compound & system & functional & remark & result \\
\hline
the gas-phase dissociative electron attachment e⁻ + CoMe(CO)3 → Co(CO)3⁻ + CH3 & - & PBE0-D3(BJ)//ωB97X-D3(BJ) & not checked against measurements; the double hybrid and the other functionals disagree; a ground state's spin is unsure & thermochemical threshold at 0 K 0.03 eV \\
one K atom on free-standing pristine monolayer GaS & where it lands, in a periodic sheet of 64 atoms & HSE06+rVV10 on r²SCAN+rVV10 geometries & the spin state depends on the k-mesh & highest occupied level relative to vacuum on the atom side -2.56 eV; LUMO energy relative to the vacuum level on the atom's side -2.30 eV \\